Relaxed structures from a DFT study of MoOCl3 adsorbed on Mo(110) precovered with 14.3 Zn per nm²

They can include metastable forms and reference structures, such as a clean host or a free molecule. Learned potentials proposed many of the starting structures, and made any amorphous part.

A slab (Cl3Mo65OZn16, net moment 0.9 μB), relaxed in rev-vdW-DF2 with the first 32 atoms held:
85
Lattice="10.9074 0 0 -3.6358 10.2836 0 0 0 25" pbc="T T F"
Mo 0 0 6
Mo 2.727 0 6
Mo 5.454 0 6
Mo 8.181 0 6
Mo -0.909 2.571 6
Mo 1.818 2.571 6
Mo 4.545 2.571 6
Mo 7.272 2.571 6
Mo -1.818 5.142 6
Mo 0.909 5.142 6
Mo 3.636 5.142 6
Mo 6.363 5.142 6
Mo -2.727 7.713 6
Mo 0 7.713 6
Mo 2.727 7.713 6
Mo 5.454 7.713 6
Mo 0.909 1.285 8.226
Mo 3.636 1.285 8.226
Mo 6.363 1.285 8.226
Mo 9.089 1.285 8.226
Mo 0 3.856 8.226
Mo 2.727 3.856 8.226
Mo 5.454 3.856 8.226
Mo 8.181 3.856 8.226
Mo -0.909 6.427 8.226
Mo 1.818 6.427 8.226
Mo 4.545 6.427 8.226
Mo 7.272 6.427 8.226
Mo -1.818 8.998 8.226
Mo 0.909 8.998 8.226
Mo 3.636 8.998 8.226
Mo 6.363 8.998 8.226
Mo 9.992 2.575 10.449
Mo -1.813 5.149 10.439
Mo 6.369 5.138 10.449
Mo -0.001 7.711 10.445
Mo 5.455 0.001 10.474
Mo 8.17 0.006 10.473
Mo 10.905 0.002 10.454
Mo 1.826 2.565 10.457
Mo 4.554 2.563 10.473
Mo 7.272 2.572 10.466
Mo 0.912 5.138 10.452
Mo 3.639 5.14 10.454
Mo 2.721 7.716 10.451
Mo 5.446 7.719 10.457
Mo 8.176 7.715 10.452
Mo -0.904 10.279 10.451
Mo 0.909 1.283 12.613
Mo 0.008 3.866 12.616
Mo -0.913 6.421 12.617
Mo 1.809 6.415 12.616
Mo 4.543 6.426 12.613
Mo 7.279 6.438 12.616
Mo -1.826 8.986 12.616
Mo 3.645 1.286 12.702
Mo 6.364 1.286 12.717
Mo 9.09 1.293 12.669
Mo 2.729 3.855 12.665
Mo 5.461 3.86 12.669
Mo 8.177 3.852 12.667
Mo 0.902 8.989 12.663
Mo 3.633 9.006 12.701
Mo 6.361 8.999 12.664
Zn 0.045 0.029 14.804
Zn 1.761 2.547 14.803
Zn -0.889 2.633 14.801
Zn 0.934 5.12 14.829
Zn -1.789 5.189 14.821
Zn 3.643 5.197 14.804
Zn 6.409 5.186 14.801
Zn 2.697 7.64 14.804
Zn -0.044 7.655 14.809
Zn 5.445 7.655 14.803
Zn 8.146 7.733 14.83
Zn -0.973 10.235 14.804
Zn 8.207 0.014 14.855
Zn 4.543 2.604 14.855
Zn 7.336 2.669 14.93
Zn 1.758 10.205 14.864
Cl 8.512 0.146 17.251
Mo 6.716 1.789 17.33
Cl 4.569 2.936 17.252
Cl 1.647 10.047 17.295
O 7.464 2.845 18.386

A slab (Cl3Mo65OZn16), relaxed in rev-vdW-DF2 with the first 32 atoms held:
85
Lattice="10.9074 0 0 -3.6358 10.2836 0 0 0 25" pbc="T T F"
Mo 0 0 6
Mo 2.727 0 6
Mo 5.454 0 6
Mo 8.181 0 6
Mo -0.909 2.571 6
Mo 1.818 2.571 6
Mo 4.545 2.571 6
Mo 7.272 2.571 6
Mo -1.818 5.142 6
Mo 0.909 5.142 6
Mo 3.636 5.142 6
Mo 6.363 5.142 6
Mo -2.727 7.713 6
Mo 0 7.713 6
Mo 2.727 7.713 6
Mo 5.454 7.713 6
Mo 0.909 1.285 8.226
Mo 3.636 1.285 8.226
Mo 6.363 1.285 8.226
Mo 9.089 1.285 8.226
Mo 0 3.856 8.226
Mo 2.727 3.856 8.226
Mo 5.454 3.856 8.226
Mo 8.181 3.856 8.226
Mo -0.909 6.427 8.226
Mo 1.818 6.427 8.226
Mo 4.545 6.427 8.226
Mo 7.272 6.427 8.226
Mo -1.818 8.998 8.226
Mo 0.909 8.998 8.226
Mo 3.636 8.998 8.226
Mo 6.363 8.998 8.226
Mo 2.732 0.007 10.437
Mo 4.544 2.57 10.444
Mo -0.005 7.716 10.449
Mo -3.631 10.28 10.449
Mo 8.183 -0.001 10.453
Mo 1.814 2.573 10.452
Mo 7.266 2.574 10.451
Mo 9.99 2.577 10.459
Mo 0.907 5.144 10.453
Mo 3.64 5.137 10.451
Mo 6.364 5.144 10.476
Mo 9.079 5.147 10.473
Mo -2.727 7.713 10.464
Mo 2.736 7.707 10.459
Mo 5.462 7.705 10.473
Mo 1.821 10.28 10.452
Mo 0.915 1.294 12.617
Mo 3.631 1.278 12.614
Mo 6.353 1.273 12.615
Mo 9.086 1.283 12.616
Mo 2.718 3.843 12.615
Mo 1.817 6.422 12.615
Mo 0.915 9.006 12.617
Mo 5.447 3.846 12.662
Mo -0.003 3.857 12.663
Mo 8.18 3.867 12.709
Mo -0.908 6.434 12.666
Mo 4.555 6.43 12.709
Mo 7.271 6.427 12.715
Mo -1.821 8.994 12.66
Mo 3.637 8.996 12.663
Mo 6.369 9.002 12.666
Zn 0.051 0.036 14.805
Zn 2.759 0.038 14.818
Zn 8.197 0.038 14.809
Zn 4.506 2.509 14.807
Zn 7.248 2.486 14.805
Zn 9.994 2.517 14.802
Zn 1.789 2.587 14.828
Zn 3.568 5.087 14.805
Zn 0.945 5.167 14.809
Zn 2.681 7.687 14.801
Zn 0.021 7.768 14.806
Zn 1.848 10.259 14.829
Zn 6.299 5.049 14.861
Zn -1.797 5.18 14.873
Zn 5.488 7.741 14.872
Zn -2.649 7.82 14.922
Cl 6.189 4.886 17.278
Cl -1.5 5.243 17.251
Mo 7.623 6.923 17.274
Cl 5.441 8.039 17.252
O -2.527 7.998 18.302

A slab (Cl3Mo65OZn16, net moment 0.8 μB), relaxed in rev-vdW-DF2 with the first 32 atoms held:
85
Lattice="10.9074 0 0 -3.6358 10.2836 0 0 0 25" pbc="T T F"
Mo 0 0 6
Mo 2.727 0 6
Mo 5.454 0 6
Mo 8.181 0 6
Mo -0.909 2.571 6
Mo 1.818 2.571 6
Mo 4.545 2.571 6
Mo 7.272 2.571 6
Mo -1.818 5.142 6
Mo 0.909 5.142 6
Mo 3.636 5.142 6
Mo 6.363 5.142 6
Mo -2.727 7.713 6
Mo 0 7.713 6
Mo 2.727 7.713 6
Mo 5.454 7.713 6
Mo 0.909 1.285 8.226
Mo 3.636 1.285 8.226
Mo 6.363 1.285 8.226
Mo 9.089 1.285 8.226
Mo 0 3.856 8.226
Mo 2.727 3.856 8.226
Mo 5.454 3.856 8.226
Mo 8.181 3.856 8.226
Mo -0.909 6.427 8.226
Mo 1.818 6.427 8.226
Mo 4.545 6.427 8.226
Mo 7.272 6.427 8.226
Mo -1.818 8.998 8.226
Mo 0.909 8.998 8.226
Mo 3.636 8.998 8.226
Mo 6.363 8.998 8.226
Mo 7.271 2.577 10.448
Mo 6.363 5.144 10.449
Mo 9.089 5.14 10.449
Mo -2.724 7.707 10.45
Mo 5.452 7.713 10.447
Mo 5.447 0.006 10.462
Mo 8.171 0.003 10.453
Mo -0.905 2.568 10.451
Mo 1.825 2.566 10.459
Mo 4.55 2.569 10.462
Mo 0.911 5.142 10.454
Mo 3.634 5.14 10.461
Mo -0.005 7.714 10.464
Mo 2.718 7.719 10.459
Mo -3.626 10.28 10.459
Mo -0.906 10.28 10.468
Mo 9.092 1.286 12.631
Mo -0.007 3.849 12.613
Mo 8.187 3.863 12.615
Mo 4.553 6.433 12.622
Mo 7.268 6.421 12.609
Mo 3.637 9.005 12.643
Mo 6.354 8.989 12.616
Mo 0.904 1.282 12.667
Mo 3.641 1.288 12.687
Mo 6.362 1.294 12.675
Mo 2.731 3.863 12.651
Mo 5.456 3.853 12.679
Mo -0.91 6.421 12.667
Mo 1.816 6.436 12.671
Mo -1.812 8.991 12.695
Mo 0.901 8.993 12.675
Zn 2.655 0.044 14.847
Zn 8.188 0.016 14.827
Zn -0.89 2.562 14.833
Zn 1.766 2.634 14.802
Zn 7.353 2.615 14.795
Zn 0.899 5.092 14.805
Zn 9.077 5.097 14.825
Zn 3.627 5.187 14.808
Zn 6.368 5.202 14.82
Zn 2.802 7.708 14.81
Zn 5.455 7.735 14.837
Zn 8.109 7.664 14.807
Zn 7.185 10.256 14.801
Zn 4.582 2.584 14.874
Zn -0.035 7.661 14.864
Zn 1.91 10.233 14.861
Cl 0.458 7.814 17.235
Cl 2.307 0.251 17.289
Cl 4.836 2.335 17.272
Mo 1.114 10.181 17.328
O 2.46 9.939 18.29

A slab (Cl3Mo65OZn16), relaxed in rev-vdW-DF2 with the first 32 atoms held:
85
Lattice="10.9074 0 0 -3.6358 10.2836 0 0 0 25" pbc="T T F"
Mo 0 0 6
Mo 2.727 0 6
Mo 5.454 0 6
Mo 8.181 0 6
Mo -0.909 2.571 6
Mo 1.818 2.571 6
Mo 4.545 2.571 6
Mo 7.272 2.571 6
Mo -1.818 5.142 6
Mo 0.909 5.142 6
Mo 3.636 5.142 6
Mo 6.363 5.142 6
Mo -2.727 7.713 6
Mo 0 7.713 6
Mo 2.727 7.713 6
Mo 5.454 7.713 6
Mo 0.909 1.285 8.226
Mo 3.636 1.285 8.226
Mo 6.363 1.285 8.226
Mo 9.089 1.285 8.226
Mo 0 3.856 8.226
Mo 2.727 3.856 8.226
Mo 5.454 3.856 8.226
Mo 8.181 3.856 8.226
Mo -0.909 6.427 8.226
Mo 1.818 6.427 8.226
Mo 4.545 6.427 8.226
Mo 7.272 6.427 8.226
Mo -1.818 8.998 8.226
Mo 0.909 8.998 8.226
Mo 3.636 8.998 8.226
Mo 6.363 8.998 8.226
Mo 2.725 -0.001 10.447
Mo 10.901 0.006 10.448
Mo -2.72 7.718 10.44
Mo 2.725 7.713 10.449
Mo 5.457 7.71 10.448
Mo 5.448 0.001 10.455
Mo 8.175 0.008 10.46
Mo 1.816 2.572 10.46
Mo 4.548 2.571 10.47
Mo 7.273 2.569 10.465
Mo 9.993 2.575 10.464
Mo -1.819 5.144 10.464
Mo 0.911 5.138 10.466
Mo 3.642 5.136 10.456
Mo 6.368 5.136 10.459
Mo 0.004 7.712 10.451
Mo 0.905 1.279 12.62
Mo 5.446 3.845 12.649
Mo 1.824 6.431 12.629
Mo 4.545 6.43 12.63
Mo -1.819 9.003 12.596
Mo 0.9 8.988 12.614
Mo 3.629 8.985 12.628
Mo 6.364 9.007 12.623
Mo 3.632 1.285 12.685
Mo 6.352 1.28 12.689
Mo 9.086 1.284 12.667
Mo 0.003 3.867 12.662
Mo 2.742 3.866 12.693
Mo 8.184 3.867 12.698
Mo -0.909 6.426 12.674
Mo 7.28 6.436 12.661
Zn 10.9 0.008 14.84
Zn -0.838 2.541 14.818
Zn 1.783 2.523 14.806
Zn 1.02 5.129 14.831
Zn 6.332 5.227 14.765
Zn 0.08 7.69 14.831
Zn 2.774 7.669 14.838
Zn 5.48 7.724 14.804
Zn -2.684 7.795 14.791
Zn -0.942 10.201 14.807
Zn 1.818 10.177 14.797
Zn 4.572 10.19 14.81
Zn 7.346 2.491 14.857
Zn 4.513 2.55 14.868
Zn 3.743 5.15 14.918
Zn -1.761 5.178 14.902
Mo 5.857 4.304 17.1
Cl 8.144 5.424 17.14
Cl 7.361 2.336 17.284
Cl 4.139 2.575 17.27
O 5.145 5.526 17.991

A slab (Cl3Mo65OZn16), relaxed in rev-vdW-DF2 with the first 32 atoms held:
85
Lattice="10.9074 0 0 -3.6358 10.2836 0 0 0 25" pbc="T T F"
Mo 0 0 6
Mo 2.727 0 6
Mo 5.454 0 6
Mo 8.181 0 6
Mo -0.909 2.571 6
Mo 1.818 2.571 6
Mo 4.545 2.571 6
Mo 7.272 2.571 6
Mo -1.818 5.142 6
Mo 0.909 5.142 6
Mo 3.636 5.142 6
Mo 6.363 5.142 6
Mo -2.727 7.713 6
Mo 0 7.713 6
Mo 2.727 7.713 6
Mo 5.454 7.713 6
Mo 0.909 1.285 8.226
Mo 3.636 1.285 8.226
Mo 6.363 1.285 8.226
Mo 9.089 1.285 8.226
Mo 0 3.856 8.226
Mo 2.727 3.856 8.226
Mo 5.454 3.856 8.226
Mo 8.181 3.856 8.226
Mo -0.909 6.427 8.226
Mo 1.818 6.427 8.226
Mo 4.545 6.427 8.226
Mo 7.272 6.427 8.226
Mo -1.818 8.998 8.226
Mo 0.909 8.998 8.226
Mo 3.636 8.998 8.226
Mo 6.363 8.998 8.226
Mo 1.819 2.572 10.444
Mo 3.631 5.135 10.437
Mo 6.357 5.145 10.449
Mo 2.732 7.709 10.449
Mo 2.722 0.005 10.451
Mo -0.903 2.568 10.451
Mo 4.549 2.569 10.452
Mo 7.28 2.564 10.458
Mo 0.906 5.145 10.451
Mo 9.087 5.143 10.453
Mo -0.009 7.719 10.458
Mo 5.454 7.713 10.464
Mo 8.172 7.721 10.473
Mo 1.82 10.281 10.453
Mo 4.555 10.278 10.473
Mo 7.27 10.282 10.476
Mo 3.644 1.298 12.615
Mo 5.448 3.848 12.617
Mo 0.01 3.868 12.615
Mo 2.732 3.863 12.613
Mo 8.185 3.858 12.614
Mo 1.812 6.418 12.617
Mo 0.909 9.002 12.615
Mo 0.916 1.296 12.663
Mo 6.366 1.285 12.664
Mo 9.09 1.276 12.708
Mo -0.91 6.429 12.663
Mo 4.548 6.432 12.661
Mo 7.266 6.424 12.665
Mo -1.828 8.995 12.709
Mo 3.634 8.991 12.666
Mo 6.363 8.999 12.716
Zn 2.791 0.056 14.805
Zn 1.859 2.634 14.807
Zn 4.574 2.554 14.828
Zn 7.277 2.63 14.801
Zn -0.885 2.656 14.805
Zn 3.602 5.102 14.818
Zn 6.309 5.109 14.805
Zn 9.07 5.103 14.808
Zn 0.876 5.168 14.828
Zn 0.044 7.74 14.802
Zn 2.703 7.656 14.805
Zn 1.778 10.258 14.809
Zn 0.059 0.094 14.864
Zn 5.37 7.61 14.923
Zn 8.144 7.685 14.873
Zn 4.521 10.25 14.87
Cl 4.212 10.19 17.248
Cl 0.164 0.258 17.282
Cl 8.173 7.386 17.251
Mo 5.996 8.511 17.278
O 5.24 7.44 18.31

A slab (Cl3Mo65OZn16), relaxed in rev-vdW-DF2 with the first 32 atoms held:
85
Lattice="10.9074 0 0 -3.6358 10.2836 0 0 0 25" pbc="T T F"
Mo 0 0 6
Mo 2.727 0 6
Mo 5.454 0 6
Mo 8.181 0 6
Mo -0.909 2.571 6
Mo 1.818 2.571 6
Mo 4.545 2.571 6
Mo 7.272 2.571 6
Mo -1.818 5.142 6
Mo 0.909 5.142 6
Mo 3.636 5.142 6
Mo 6.363 5.142 6
Mo -2.727 7.713 6
Mo 0 7.713 6
Mo 2.727 7.713 6
Mo 5.454 7.713 6
Mo 0.909 1.285 8.226
Mo 3.636 1.285 8.226
Mo 6.363 1.285 8.226
Mo 9.089 1.285 8.226
Mo 0 3.856 8.226
Mo 2.727 3.856 8.226
Mo 5.454 3.856 8.226
Mo 8.181 3.856 8.226
Mo -0.909 6.427 8.226
Mo 1.818 6.427 8.226
Mo 4.545 6.427 8.226
Mo 7.272 6.427 8.226
Mo -1.818 8.998 8.226
Mo 0.909 8.998 8.226
Mo 3.636 8.998 8.226
Mo 6.363 8.998 8.226
Mo 3.631 5.146 10.449
Mo 0.005 7.709 10.449
Mo 2.732 7.72 10.437
Mo 4.544 10.282 10.444
Mo 2.718 0.006 10.459
Mo 5.449 0.002 10.452
Mo 10.901 0.003 10.451
Mo -0.908 2.573 10.476
Mo 1.807 2.576 10.473
Mo 4.543 2.573 10.453
Mo 7.276 2.566 10.451
Mo -1.809 5.134 10.473
Mo 0.909 5.142 10.464
Mo 6.371 5.136 10.459
Mo -2.724 7.712 10.453
Mo 5.457 7.709 10.452
Mo 6.354 1.272 12.615
Mo 5.453 3.852 12.615
Mo 4.551 6.436 12.617
Mo -1.822 8.996 12.615
Mo 0.915 9.007 12.617
Mo 3.631 8.991 12.614
Mo 6.353 8.986 12.615
Mo 0.908 1.296 12.709
Mo 3.633 1.286 12.664
Mo 9.082 1.275 12.662
Mo 0 3.856 12.715
Mo 2.728 3.863 12.665
Mo 8.191 3.859 12.709
Mo -0.903 6.431 12.666
Mo 1.815 6.423 12.661
Mo 7.273 6.425 12.664
Zn 5.42 0.02 14.828
Zn 7.201 2.519 14.805
Zn 4.577 2.601 14.809
Zn 6.311 5.117 14.802
Zn 3.651 5.202 14.805
Zn 5.481 7.69 14.829
Zn -2.713 7.756 14.809
Zn 0.048 7.75 14.805
Zn 2.755 7.756 14.818
Zn -0.919 10.231 14.801
Zn 4.5 10.224 14.807
Zn 7.242 10.203 14.805
Zn 9.932 2.482 14.862
Zn 1.834 2.613 14.872
Zn -1.79 5.174 14.872
Zn 0.982 5.25 14.922
Cl 9.815 2.321 17.28
Cl 2.129 2.67 17.251
Mo 0.348 4.353 17.275
Cl -1.829 5.478 17.25
O 1.109 5.425 18.303
